According to RPBE//r2SCAN+rVV10, the reaction Al* + F* + H2(g) → AlH* + HF(g) at a top Al atom (originally bonded to 5 F) on α-AlF3(01-12) at its fivefold site (1.92 nm² cell) (remark: not checked against measurements; a state may be metastable) has a reaction energy of the ligand's uptake of 1.84 eV.
At the r2SCAN+rVV10 level, the reaction Hf(hfac)3* + Cl* + Hhfac(g) → Hf(hfac)4* + HCl(g) at a top Hf atom (originally bonded to 4 O and 3 Cl) on chlorinated monoclinic HfO2(-111), with 9.2 Cl per nm² (1.31 nm² cell) (remark: not checked against measurements; a state may be metastable; crowded by its periodic images; includes the strain of a crowded layer; may include a rearrangement of the surface) shows a reaction energy of the ligand's uptake of -0.18 eV.
According to r2SCAN+rVV10, the reaction AlH* + F* + H2(g) → AlH2* + HF(g) at a top Al atom (originally bonded to 3 O and 3 F) on fluorine-passivated α-Al2O3(0001) with 15.3 fluorine atoms per nm² (1.37 nm² cell) (remark: not checked against measurements) has a reaction energy of the ligand's uptake of 2.21 eV.